SiI$_{3}$N(CH$_{3}$)$_{2}$ on Si-terminated tetragonal WSi$_{2}$(112); detailed balance with unit sticking on optB88-vdW//rev-vdW-DF2 (remark: the same calculation in rev-vdW-DF2 missed its lab check on binding energies); log10 of the desorption rate constant in s⁻¹ (200 °C) 6.2; log10 of the desorption rate constant in s⁻¹ (300 °C) 8.4; log10 of the desorption rate constant in s⁻¹ (400 °C) 9.9
free pair of neutral lithium and silver atoms, lowest state found, E(AB) − E(A) − E(B); scalar-relativistic MP2 (remark: not checked against measurements); interaction energy (0.1 Å apart) 9486.3 eV; interaction energy (0.125 Å apart) 6532.9 eV; interaction energy (0.15 Å apart) 4738.6 eV; interaction energy (0.2 Å apart) 2798.8 eV; interaction energy (0.25 Å apart) 1813.3 eV; interaction energy (0.3 Å apart) 1215.8 eV
interstitial O at the asymmetric 48.9° grain boundary (1 -4 0)/(-10 -2 7) (Σ51) in bcc Mo, site ranked 102 of 121 from the most stable by a learned potential, 0.81 solute atoms per nm²; DFT (PBEsol) (remark: not checked against measurements); segregation energy from its most stable site in bulk Mo (negative if bound) -0.51 eV
low-density amorphous InGaZnO$_{4}$ (5.53 g/cm³), O atom (bonded to 2 In and 1 Zn; 3.53 Å from the defect) at an O vacancy (charge +2; the missing O was bonded to 2 In and 2 Ga; nearest metals In at 2.3 Å, Ga at 2.5 Å, In at 2.6 Å, Ga at 3.0 Å and Ga at 3.3 Å); DFT (r2SCAN) (remark: such values missed their lab check; a learned potential made the glass); quadrupole coupling C_Q of ¹⁷O 5.44 MHz; field-gradient asymmetry η 0.26
interstitial O in a stack of monoclinic HfO2(010) between Mo(110) electrodes with 5.6 more O per nm², 1.5 Å from the outermost atomic plane of the electrode at interface 2, 9.4×10¹³ cm⁻²; LAK (remark: one site in one model; only its sign was checked against measurements); shift of the electron barrier (positive if the effective work function rises) 0.02 eV
InP$_{3}$ (R$\bar{3}$m), structure optimized with r2SCAN; LAK (remark: its Fermi surface is small, so slight doping could change this greatly); ballistic conductance per area (across the (0001) plane) 0.0503 ×10¹⁵ S/m²; ballistic conductance per area (across the (10-10) plane) 0.0466 ×10¹⁵ S/m²; ballistic conductance per area (across the (11-20) plane) 0.0465 ×10¹⁵ S/m²; ballistic conductance per area (across the (10-11) plane) 0.0473 ×10¹⁵ S/m²
c-Si, Rh$_\text{Si}$ center, spin state with total moment 1 μB for defect charge 0 and 0 μB for defect charge -1; DD-r2SCAN (remark: such values missed their lab check); emission width at 0 K (hole capture at charge -1) 0.13 eV
the gas-phase reaction ZnMe(NEtMe) → Zn(NEtMe) + Me; a collision-limit estimate on PBE0-D3(BJ) (remark: not checked against measurements); log10 of an upper bound on the high-pressure rate constant in s⁻¹ (200 °C) -15.9; log10 of an upper bound on the high-pressure rate constant in s⁻¹ (300 °C) -9.9; log10 of an upper bound on the high-pressure rate constant in s⁻¹ (400 °C) -5.7
F atom loss from gaseous InHFCl to form InHCl; CCSD(T)//ωB97X-D3(BJ) (remark: not checked against measurements); bond dissociation energy at 0 K 4.84 eV
polar orthorhombic (Pca21) Hf0.5Zr0.5O2 with Mg on 3.12% of the cation sites and compensating vacancies on 1.56% of the O sites, (001) film at -2% biaxial strain, one quasi-random Zr16Hf15MgO63 cell, uniform polarization reversal through the tetragonal structure; DFT (r2SCAN) (remark: not checked against measurements); switching barrier 52.6 meV per formula unit; energy of the reversed state relative to the start, with the dopants left in place 12.5 meV per formula unit; spontaneous polarization (half the charge switched along c) 54.3 μC/cm²
B$_{2}$Ti (P6/mmm), vacancy-mediated migration of nickel, substitutional on the Ti site, paired with V_Ti; DFT (r2SCAN) (remark: not checked against measurements; may not be converged with the cell's size); solute-vacancy binding energy (positive if they attract) 0.04 eV
dissociation of adsorbed OSiO into adsorbed SiO and O on Ru(10$\bar{1}$5); harmonic transition-state theory on optB88-vdW//rev-vdW-DF2 (remark: the same calculation in rev-vdW-DF2 missed its lab check on barriers); log10 of the forward rate constant in s⁻¹ (200 °C) 1.2; log10 of the forward rate constant in s⁻¹ (300 °C) 3.3; log10 of the forward rate constant in s⁻¹ (400 °C) 4.8; log10 of the backward rate constant in s⁻¹ (300 °C, per site at unit coverages) 0.9
the gas-phase reaction WF4(OH)2 → WF4(OH) + OH; r2SCAN-D4//PBE0-D3(BJ) (remark: not checked against measurements); bond dissociation enthalpy at 298 K 394.0 kJ/mol
F atom transfer from adsorbed SiF$_{3}$CH$_{3}$ to the Si-terminated NbSi$_{2}$(10$\bar{1}$2) surface, leaving SiF$_{2}$CH$_{3}$*; harmonic transition-state theory on optB88-vdW//rev-vdW-DF2 (remark: the same calculation in rev-vdW-DF2 missed its lab check on barriers); log10 of the forward rate constant in s⁻¹ (200 °C) 3.0; log10 of the forward rate constant in s⁻¹ (300 °C) 4.5; log10 of the forward rate constant in s⁻¹ (400 °C) 5.6; log10 of the backward rate constant in s⁻¹ (300 °C, per site at unit coverages) 4.8; log10 of the reaction probability per collision from the gas (300 °C) -7.7
Mo(OH)Cl$_{4}$* dissociation to MoCl$_{4}$* + OH* on Mo$_{3}$Si(110)-Si; rev-vdW-DF2 (remark: this method missed its lab check); activation barrier from the adsorbed reactant 0.26 eV
a regular Al-O bond near the interface of Al2O3 on As-terminated In0.5Ga0.5As(001), 1.0 Å into the amorphous Al2O3 from interface 1, the upper As-terminated (001) face of In0.5Ga0.5As against Al2O3, total charge 0, reaction: Al-O + H2O → Al-OH + H-O; HISS (remark: one path at one site in one model; the bonds that change differ from those named; not checked against measurements); energy of the transition state relative to the neutral site alone and H2O in the gas 1.56 eV; energy of the final state relative to the neutral site alone and H2O in the gas -1.34 eV